Calculated properties

compound & symmetry & case & functional & result & experiment \\
\hline
As1 Hg3 O5 & P2$_{1}$/c, No. 14 & - & G0W0@r²SCAN (with r²SCAN's spin-orbit coupling added) & calculated least direct gap by G0W0 with spin-orbit coupling 3.08 eV; calculated excess of the least direct gap over the band gap by G0W0 with spin-orbit coupling 0.07 eV & - \\
Al1 In1 Pd4 & Pmn2$_{1}$, No. 31 & - & r²SCAN+rVV10 & shear modulus 46 GPa; Young's modulus 126 GPa & - \\
Ge3 Hf1 Zr4 & I4/mcm, No. 140 & - & PBEsol & mean energy of a set of vacancies 2.40 eV & - \\
Li3 Ni2 Zn8 & I$\bar{4}$3m, No. 217 & (1 1 0) face & r2SCAN & adsorption energy of whole H2O in r2SCAN -0.69 eV & - \\
Be3 Mg1 Se2 Te2 & Pmn2$_{1}$, No. 31 & - & HSE06 & calculated band gap 3.3 eV & - \\
In1 Sr4 & P2$_{1}$/c, No. 14 & - & r2SCAN & bulk modulus 15 GPa & - \\
AgMgSiTe3 & C2/m & - & r²SCAN+rVV10 & energy of formation -0.4 eV per atom & - \\
SrO2 & Immm & - & r2SCAN & density 4.36 g/cm³; energy above competing phases 23 meV/atom; cohesive energy 4.57 eV/atom & SrO2 (tetragonal, I4/mmm): density 4.7 g/cm³ \\